RhIr2(1 0 0) surface (space group I4/mmm), 5.4 Å film | GGA-PBEsol | E_surf: 3.30 J/m2
Cu3Ag4 (space group I4mm), neutral V_Ag center (next to 8 Ag and 5 Cu), 35-atom cell | HSE03 | electronic DOS in a window of about ±0.4 eV centered on the Fermi energy: 0.242 states/eV per atom